Simulation summary

crystal, symmetry, case, method, computed band-gap energy [eV]
YRu, Pm-3m, -0.75% uniaxial strain along [111], WC, 0.00
Li4Ba2SrCaP4, C2/m, +0.75% uniaxial strain along [100], HSE, 1.60
Ca2Al3Ga5, C222, -, optPBE-vdW, 0.00
monoclinic Ag2Al2S3Te, C2, +0.8% [001] uniaxial strain, PBE0, 3.28